DFT results

r²SCAN+rVV10 run on amorphous HfO2 surface bearing 6.7 OH groups per nm², inhibitor layer of butylphosphonic acid (bound by BuPO3H2 + OH* → PC4H10O3* + H2O), 1.19 nm² supercell, coverage of 0.8 molecules/nm² (remark: one patch of a glass that a learned potential made; sensitive to the site; some protons have moved) finished: mean length of the O-Hf bonds to the surface = 2.04 Å, mean Bader charge of a molecule's largest adsorbed fragment = -1.45 e, change in the cell's dipole moment from the uninhibited surface (positive if its positive end points outward) = 0.02 e Å